{"compound": "Si4O5N2/Si(001) interface with a nearby oxygen vacancy", "system": "4.7 Å into the amorphous Si4O5N2 from interface 1, total charge 0, reaction: among the atoms of Si-Si + a free H atom, a step that forms Si-H", "method": "r²SCAN+rVV10", "remark": "one path at one site in one model; not checked against measurements", "energy of the final state relative to the neutral site alone and a free H atom [eV]": -3.16}